- Cs2BaFeI5F [Cm, no. 8]: r2SCAN+U ΔE_f -1.7 eV/atom
- Mg2IrO4 [C2221], no spin: r2SCAN ΔE_f -2.0 eV/atom
- LiBeP [P6_3mc, no. 186]: r2SCAN calculated density 2.16 g/cm^3, signed distance to the hull of all other phases (positive above) 45 meV atom⁻¹, cohesive energy of the solid 3.54 eV/atom [experiment: LiBeP (anti-PbFCl type, P4/nmm): density = 1.98 g/cm³]
- NaScTe2 [P-3m1, no. 164]: r2SCAN+rVV10 reaction energy for loss of solid Te 2.50 eV per Te atom, mass fraction released as Te in the first step 19.7 %
- CuFeO2 [I-42d]: r2SCAN+U ΔE_f -1.1 eV/atom [experiment: CuFeO2 (α): formation enthalpy = -513 kJ/mol (298 K)]
- KGaSe2 [C2/c, no. 15]: r2SCAN+rVV10 ΔE_f -1.1 eV/atom
- W3GeSi5 [P-4m2, no. 115]: r2SCAN rigidity modulus 199.1 GPa, Young's modulus 462 GPa
- Y7O7Te2Cl2F [R3m, no. 160]: r2SCAN+rVV10 ΔE_f -3.5 eV/atom
- Sr2Sc2B4O11 [P-1, no. 2]: DD-r2SCANH with spin-orbit coupling computed band gap 7.5 eV
- BaYAuTeSe2 [Cmcm, no. 63]: r2SCAN+rVV10 computed band gap 1.2 eV
- ScIrSbTe5 [C2/m, no. 12]: r2SCAN+rVV10 magnetization M 0.0 μB/atom
- Sr2MgS3 [P6_3/mmc, no. 194]: r2SCAN+rVV10 calculated density 3.38 g/cm^3, cohesive energy of the solid 4.53 eV/atom
- NbIn5Al [Pm, no. 6]: r2SCAN magnetization M 0.0 μB/atom
- Y2PtO5 [P3m1, no. 156]: r2SCAN ΔE_f -2.6 eV/atom
- Bi2GaSnTe6 [P2_1/m, no. 11]: r2SCAN+rVV10 computed band gap 0.0 eV
- Ti2VTeSe4 [P-1, no. 2]: r2SCAN+rVV10 ΔE_f -1.2 eV/atom
- CoTiMoS6 [Pm]: r2SCAN+rVV10 ΔE_f -0.9 eV/atom
- 1T-hafnium ditelluride [P-3m1, no. 164]: r2SCAN+D4 magnetization M 0.0 μB/atom
- FeVO3 [R32]: HSE06 computed direct band gap 2.03 eV, calculated density 5.10 g/cm^3
- Ti3RuGa2Ge3 [P-42_1m, no. 113]: r2SCAN volume per atom 17 Å³/atom
- SrRhAl [P4/nmm]: r2SCAN volume per atom 24 Å³/atom
- NbCr2GaC2 [P6_3/mmc, no. 194]: r2SCAN calculated density 6.82 g/cm^3, signed distance to the hull of all other phases (positive above) -32 meV atom⁻¹, cohesive energy of the solid 5.56 eV/atom, N(E_F) 0.28 per eV per atom
- Cu2NbO3 [P1, no. 1]: r2SCAN ΔE_f -1.8 eV/atom
- potassium ferrite (KFeO2) [Pbca, no. 61]: r2SCAN rigidity modulus 26 GPa, Young's modulus 68 GPa
- Fe3Co2Rh3 [Cmmm, no. 65]: r2SCAN volume per atom 13 Å³/atom
- ZrFe4Be8 [I4/mmm, no. 139]: r2SCAN computed band gap 0.0 eV
- Y2CoTi2N5 [Cmcm, no. 63]: r2SCAN magnetic energy difference ΔE = E_other − E_FM (lowest-energy other order) -14 meV per magnetic atom
- praseodymium trihydride (PrH3) [Imm2, no. 44], (321) surface plane: r2SCAN γ_surf 0.8 J m⁻²
- Ti5As2 [P2_1/m, no. 11]: r2SCAN+rVV10 calculated density 5.75 g/cm^3, signed distance to the hull of all other phases (positive above) 1 meV atom⁻¹, cohesive energy of the solid 5.23 eV/atom, N(E_F) 0.74 per eV per atom
- Ti2Fe3Al [Cmcm, no. 63], (110) surface plane: r2SCAN γ_surf 2.2 J m⁻²
- Au2P2S6 [R-3m]: r2SCAN ΔE_f -0.2 eV/atom
- Mn2WSi [Fm-3m, no. 225]: r2SCAN volume per atom 12 Å³/atom